Simulation summary

Within DFT-PBEsol, Cd4HgO5 (C2/m) is found to have a density of states within about 0.4 eV of the Fermi energy of 0.333 states/eV per atom.
An Y dopant on a Ca site in Ca2RuIr3Si4 (P-4m2) (1/8 substitution) was studied in DFT-PBEsol, where its density of states within about 0.4 eV of the Fermi energy equals 0.465 states/eV per atom.